Simulation summary

- the gas-phase dissociative ionization e⁻ + GaBr → Ga + Br⁺ + 2 e⁻: PBE0-D3(BJ)//ωB97X-D3(BJ) (remark: not checked against measurements) thermochemical threshold energy at 0 K 15.92 eV
- first transition state in the wet etching of HfO₂ by F⁻(aq), modeled as Hf-O bond breaking in the Hf(OH)₃-OHf(OH)₃ cluster, 1 further explicit water, etchant at 1 mol/L, a path on which the metal first binds the new group; at this point: Hf-F forms: B3LYP-D4/C-PCM Hf-O distance (bond to the leaving group) 1.956 Å, magnitude of the imaginary frequency 80 cm-1, Hf-F distance (forming bond) 3.177 Å, angle between the forming bond and the bond to the leaving group 80 degrees